Simulation summary

DFT-PBEsol run on Pb2Ga2O5 (Immm) finished: atomic volume = 21.3 Å3/atom
MACE-MPA-0 (machine-learned potential) run on Fe2MoPt3 (#123), ε_biax = -2.4% in the (001) plane finished: atomic volume = 14.1 Å3/atom
DFT-r2SCAN run on Cd5MgTe7Zn (#160), -2% strain applied along the [11-20] axis finished: conduction-band effective mass = 0.11 m0
DFT-HSE06 run on CoNiSi2Zr2 (#12), +0.75% strain applied along the [100] axis finished: atomic volume = 14.7 Å3/atom
SevenNet-0 (machine-learned potential) run on AgAsCaS4 (#82) finished: formation energy = -0.58 eV/atom
PET-OMat-S (machine-learned potential) run on C4Hf2SiTi (#156), ordered P3m1 structure with 30% unlike-atom pairs finished: C44 = 42.21 GPa, maximum zone-centre vibrational frequency of the computational cell = 806.7 cm-1, energy difference ΔE with respect to the P3m1 arrangement having 20% dissimilar-atom pairs = -18.40 meV per atom, ν (Hill average) = 0.359, longitudinal sound speed in the polycrystalline material = 5.623 km s⁻¹, transverse wave speed cT in a polycrystalline solid = 2.637 km s⁻¹
DFT-PBEsol run on As5P, freestanding sheet (remark: doubtful) finished: electron affinity = 3.85 eV
AM05 run on TiWMn4 (P-3m1) finished: density of states within about 0.4 eV of the Fermi energy = 1.343 states/eV per atom
DFT-r2SCAN run on SnPtO4 (Cmmm), +0.75% biaxial strain in the (100) plane finished: maximum first-shell bond length around platinum = 2.029 Å, perpendicular strain ε⊥ along the (100) normal = -0.252 %
MS-B86bl run on Al6LaMn (#123), ferromagnetic (100) planes stacked antiferromagnetically finished: magnetization M = 0.00 μ_B/atom
DFT-PBEsol run on Mg3STe2 (#44) finished: atomic volume = 29.3 Å3/atom
DFT-r2SCAN run on epsilon-FeSi (P213) finished: photon energy at which the absorption coefficient reaches 10 μm⁻¹ = 0.844 eV, reflectance (589 nm) = 48.16 %, refractive index at 589 nm = 4.251, refractive index at 193 nm = 2.948, extinction coefficient κ (λ = 193 nm) = 2.315